First-principles data

Co₂Ni [P-3m1] / DFT-PBEsol / DOS near E_F (about ±0.2 eV) 0.939 states/eV per atom / mean Fermi speed 3.350 10⁵ m/s / spin polarization around the Fermi energy -66.69 % / maximum spin magnetic moment on a single atom 1.602 μ_B
HfSnO₄ [P2₁/c] / DFT-PBEsol / calculated VBM–CBM gap 2.59 eV
zinc blende ZnS / DFT (LDA) / a-axis lattice constant 5.306 Å [expt.: a = 5.41 Å (cubic, 300 K)]
GaAlNP [R3m], neutral P vacancy, 28-atom cell, from the pure elements / DFT-PBE / formation energy 1.66 eV
fcc magnesium metal, neutral vacancy (V_{Mg}), 27-atom cell / DFT-PBEsol / mean outward relaxation of the nearest neighbours around the defect -0.031 Å / largest host-atom relaxation distance 0.031 Å
Co₃Si₂ [P-6m2] / DFT (LDA) (remark: doubtful: it includes the strain energy of another functional's geometry) / heat of formation -0.46 eV per atom
WSiC₂ [P3m1], neutral missing C atom (V_{C}) (next to 1 Si and 3 W), 36-atom cell / DFT-PBEsol / DOS near E_F (about ±0.4 eV) 0.289 states/eV per atom
zinc-blende aluminium phosphide (110) [F-43m], 7.7 Å film / revPBE+D3(BJ) / electron affinity 4.38 eV
CoNi3Si8 [Pmmm], As substituting for Si (next to 4 Ni), 1 in 16 / SevenNet-l3i5 (machine-learned potential) / ΔE_sub 0.48 eV
InGaN2 [P3m1], (11-20) surface, 5.0 Å film / DFT-PBEsol / average nearest-neighbor distance ⟨d_NN⟩ 1.940 Å / film thickness measured between the outermost atomic centers 3.614 Å / minimum nearest-neighbour distance 1.848 Å
YBiTe₃ [R3m], I substituting for Te (I_{Te}) (next to 3 Bi and 3 Y), under +0.8% of biaxial strain in the (0001) plane, 16.7% I / optB88-vdW / calculated largest energy gap near the Fermi level 0.244 eV / calculated energy separation between the highest filled and lowest empty states 0.000 eV
ordered AgBiSe₁.₇₅S₀.₂₅ [R3m] / r2SCAN+D4 / heat of formation -0.33 eV per atom
Ga₂AlBAs₄ (11-20) [P3m1], 5.8 Å film / PET-MAD-S 1.6 (machine-learned potential) / surface formation energy 0.60 J m-2
TiAu₂ [I4/mmm] / DFT-r2SCAN / DOS near E_F (about ±0.2 eV) 0.451 states/eV per atom / mean Fermi speed 3.153 10⁵ m/s / spin polarization around the Fermi energy 45.40 % / maximum spin magnetic moment on a single atom 0.392 μ_B
Ag₂CuAl₂ [C2/m] / PET-OMat-S (machine-learned potential) / atomic volume 15.6 Å^3/atom
PtCu₄ [R-3m], neutral missing Cu atom (V_{Cu}) (next to 9 Cu and 3 Pt), 35-atom cell, Cu-rich / MACE-MPA-0 (machine-learned potential) / formation energy 1.03 eV
monoclinic hafnia (001), 7.9 Å film / DFT-PBE / electron affinity 2.88 eV [expt.: HfO2 (phase not stated): electron affinity 2.7 eV]
FeCo₂Ni [I-4m2] / DFT-PBEsol / net magnetization 1.58 μB per atom
CaCd₂As₂ (11-20) [P-3m1], 6.7 Å film / BLYP / valence band maximum below the vacuum level 4.18 eV
ordered RuGa₀.₅Al₀.₅ [P4/mmm], neutral Ru-on-Al antisite (Ru_{Al}), 32-atom cell / DFT-PBEsol / mean outward relaxation of the nearest neighbours around the defect -0.003 Å / largest host-atom relaxation distance 0.019 Å
cubic SrTiO3 [Pm-3m], La substituting for Sr, 1 in 8 / DFT-PBEsol (remark: doubtful: the cell's symmetry or starting geometry may have kept it from a lower structure) / ΔE_sub -1.13 eV
H₂Cd₂O₂BrCl (11-20) [P3m1], 7.4 Å film / DFT-r2SCAN (remark: doubtful: it includes the strain energy of another functional's geometry) / surface formation energy 0.40 J m-2
Ba2SrZr3O9 [P4/mmm], La substituting for Ba, 1 in 4 / PET-MAD-S 1.6+D3(BJ) (machine-learned potential) / ΔE_sub 0.35 eV
ordered Cd₀.₅Hg₀.₅S₀.₅Te₀.₅ [R3m], Se substituting for Te (Se_{Te}), 1 in 7 / PET-OMat-S (machine-learned potential) / ΔE_sub -0.37 eV